* CrV₄S₈ (P6₃/mmc): DFT (r2SCAN) average vibrational frequency of the chromium atoms 225 1/cm, average vibrational frequency of the vanadium atoms 275 1/cm, average vibrational frequency of the sulfur atoms 294 1/cm
* galena (PbS) (Fm-3m): r²SCAN+rVV10 average vibrational frequency of the lead atoms 60 1/cm, average vibrational frequency of the sulfur atoms 165 1/cm